DFT results

Task: estimate the r2SCAN+rVV10 result for monoclinic ZrO2, space group P21/c, doped with yttrium (6.25% of cation sites) and containing 1.56% compensating oxygen vacancies (ε_xx = ε_yy = -3% referred to the polar phase's (001) plane, this phase's own lowest-energy orientation, one SQS realization, Zr30Y2O63).
Answer: mean Born charge of yttrium 3.94 e, mean Born charge of zirconium 5.27 e and mean Born charge of oxygen -2.64 e